When Cl/diamond(100), coverage 2.0 Cl nm⁻², adsorbed on the clean 2×1 reconstruction with symmetric dimers (cell area 1.01 nm²) is calculated with r2SCAN+rVV10 (remark: from a provisional projection; r2SCAN+rVV10's magnetism here may be an artefact), the average back-bond ICOHP to C before surface modification (bonds that stay intact, surface C that receives 1 added Cl) is -12.84 eV and the average back-bond ICOHP to C after surface modification (unbroken bonds, surface C with 1 added Cl) is -10.07 eV.
We ran HISS on tin-site rhenium in tetragonal rutile tin dioxide (net spin 0 μB at charge +3 and 1 μB at charge +2) (remark: this method missed its lab check) and found that its (+2/+3) level relative to the valence band maximum is 0.75 eV and its (+2/+3) level's depth below the conduction band minimum is 3.30 eV.
When the reaction Si-CH3 + H2S → Si-SH + CH4 of one molecule with one Si-CH3 bond in organosilicate glass (SiCOH) with one methyl group to each Si (modelled as Si22C22O33H66) (at one 1.84 Å bond picked as typical, with the attacked Si bonded to O at 1.62, O at 1.63, O at 1.63 and C at 1.84 Å, and the leaving C to 3 H and 1 Si at angles of 111°, 111° and 111° to the bond) is calculated with rev-vdW-DF2 on r2SCAN+rVV10 geometries (remark: barely checked against measurements; the glass is a bond-switching model; probably about 0.2 eV too low, to judge by coupled cluster on molecules), the E_TS (vs. free gas + empty glass) is 2.32 eV and the activation barrier ΔE‡ referenced to the molecule's most stable precursor state at the bond is 2.53 eV.
We ran RPBE//rev-vdW-DF2 on SiH4_ad on the Si termination of tetragonal WSi2(112) already bearing F adatoms at an areal density of 16.9 nm⁻² (A = 1.24 nm²) (remark: the same calculation in rev-vdW-DF2 missed its lab check on clean surfaces; the surface itself rearranges; the layer has a lower arrangement that the search missed; may include a further rebuilding of the surface) and found that its adsorption energy E_ads (negative = bound) is 0.11 eV and its change in adsorption energy relative to the clean surface (positive = weaker binding) is 0.01 eV.
When gaseous Zr(NMe2) (name: (dimethylamido)zirconium) is calculated with G0W0@ωB97X-D3(BJ)//ωB97X-D3(BJ) (remark: not checked against measurements; a ground state's spin is unsure), the negative of the energy of occupied level 1 relative to vacuum, counted from the highest, degenerate levels grouped is 5.7 eV, the negative of the energy of occupied level 2 relative to vacuum, counted from the highest, degenerate levels grouped is 6.2 eV, the negative of the energy of occupied level 3 relative to vacuum, counted from the highest, degenerate levels grouped is 6.6 eV, the negative of the energy of occupied level 4 relative to vacuum, counted from the highest, degenerate levels grouped is 9.1 eV, the negative of the energy of occupied level 5 relative to vacuum, counted from the highest, degenerate levels grouped is 11.7 eV and the negative of the energy of occupied level 6 relative to vacuum, counted from the highest, degenerate levels grouped is 13.5 eV.
We ran r2SCAN on a Zn atom (bonded to 4 O; 2.09 Å from the defect) at an O vacancy (charge +2; the missing O was bonded to 1 Ga and 2 Zn; nearest metals Zn at 2.1 Å, Zn at 2.3 Å, Ga at 2.9 Å, Zn at 3.1 Å and Zn at 3.2 Å) in amorphous multicomponent oxide with In, Ga and Zn cations in a mole ratio of 1:1:4 (remark: such values missed their lab check; a learned potential made the glass) and found that its C_Q (e²qQ/h) of ⁶⁷Zn is 29.1 MHz and its quadrupolar asymmetry is 0.41.
We ran r2SCAN+rVV10//rev-vdW-DF2 on Al(CH3)2Cl* → Al(CH3)2* + Cl* on Al-precovered Al/Co-terminated CoAl(110) (14.3 Al/nm²) (A = 0.91 nm²) (remark: the same calculation in rev-vdW-DF2 missed its lab check on clean surfaces' barriers; the slab's lower magnetic state isn't used; the clean surface's value is doubtful; further bonds break past the saddle; the top lies below the separated reactants or products) and found that its change in transition-state energy from the clean surface, with both energies relative to the gas is 0.17 eV.
We ran PBEsol on rescaled r2SCAN geometries on an unsupported (0001) film with a thickness of 0.65 nm, made of Os (P6_3/mmc) (3-atomic-layer slab, ordered F adsorption on the top side at a coverage of 7.7 × 10¹⁴ atoms/cm²) (remark: not checked against measurements) and found that its fluorine adsorption energy ΔE_ads per adatom (referenced to ½ F2, negative if favorable, without zero-point correction) is -2.90 eV.
We ran HSE06 on r2SCAN geometries on interstitial Si at the C-core 90° Lomer dislocation in SiC (F-43m) (Burgers vector 1/2⟨110⟩, line along ⟨110⟩, glide plane (001), core structure: 5/7 ring, one defect per 12.3 Å of line) (remark: not checked against measurements; an electronic state is unsure; the crystal between the cell's cores is strongly sheared) and found that its thermodynamically stable defect charge state at the core, midgap Fermi level is 0.00 e, its stable q (bulk site, E_F − E_V = E_g/2) is 3 e, its (+2/0) transition level above the bulk valence band maximum for the defect at the dislocation core is 1.03 eV, its charge transition level ε(+3/+2) in the bulk, relative to the VBM is 1.75 eV and its charge transition level ε(+2/0) in the bulk, relative to the VBM is 1.85 eV.
When CdTe (F-43m) (in compression along [110], other stresses relaxed) is calculated with r2SCAN, the change in volume when compressed to 0.8% strain is -0.3 %, the change in volume when compressed to 2% strain is -0.7 %, the change in volume when compressed to 4% strain is -1.5 %, the change in volume when compressed to 6% strain is -2.4 %, the change in volume when compressed to 8% strain is -3.3 % and the change in volume when compressed to 10% strain is -4.3 %.
When SiH4 on the Si-terminated (10-12) surface of NbSi2 precovered with 9.1 Cl/nm² (A = 1.53 nm²) is calculated with rev-vdW-DF2 (remark: this method missed its lab check on clean surfaces; the surface itself rearranges; an adsorbed state may be short-lived; the layer has a lower arrangement that the search missed; the search may have missed a lower arrangement of the layer; may include a further rebuilding of the surface; it binds differently on the clean surface), the change in adsorption energy relative to the clean surface (positive = weaker binding) is 0.59 eV.
When gaseous LaFCl2 (name: dichlorofluorolanthanum) is calculated with binary-encounter-Bethe (BEB) theory on G0W0 levels//ωB97X-D3(BJ) (remark: not checked against measurements), the 100 eV total electron ionisation (EI) cross-section is 13.0 Å², the 200 eV total electron ionisation (EI) cross-section is 10.2 Å², the 500 eV total electron ionisation (EI) cross-section is 6.01 Å² and the 1000 eV total electron ionisation (EI) cross-section is 3.64 Å².
We ran PBEsol on r2SCAN geometries on the Y_Nb defect in NbB2 (P6/mmm) (remark: not checked against measurements) and found that its defect formation energy of dissolved Y, chemical potentials fixed by bulk Y and bulk Nb is 0.25 eV.
When the Si_Ga–F_i center in InGaZnO4 (P2/m) (cation-ordered structure, total magnetic moment 1 μB for q = +1 and 0 μB for q = 0, metastable configuration at q = 0) is calculated with DD-r2SCAN (remark: the same atoms are lower as another defect), the (0/+1) level relative to the valence band maximum is 1.34 eV and the (0/+1) level's depth below the conduction band minimum is 2.74 eV.
When an ordered monolayer of the alkyne C10H18 (R-C≡CH → RCC* + ½ H2, R = octyl) on clean Ir(111) (surface density 4.49 molecules per nm², 2 in each cell) is calculated with rev-vdW-DF2, the gauche defect count of the molecular tails is 0 per cell, the average number of bonds anchoring the adsorbate to the surface is 5 per molecule and the mean C_ads–Ir_surf bond length is 2.13 angstrom.
When the aqueous cleavage of the Zn-O bond of Zn(OH)(H2O)2-OSn(OH)3 (a cluster model of an oxide of In, Ga, Zn or Sn, such as IGZO or ITO) by H2O2 (keeping its O-O bond) (3 additional explicit water molecules, 1 M etchant, pathway in which the metal first binds the incoming group) is calculated with PBE0-D3(BJ)/SMD//B3LYP-D4 (remark: this method missed its lab check; in ωB97M-V/SMD it lies below a neighboring minimum, so is no barrier from that side; includes the metal's uptake of water; the metal may hold too few waters; forms with a further bridge, which can be much lower, were left out), the free energy of the hydrogen-transfer transition state TS2 with respect to the isolated reactants at 25 °C is -78.2 kJ/mol.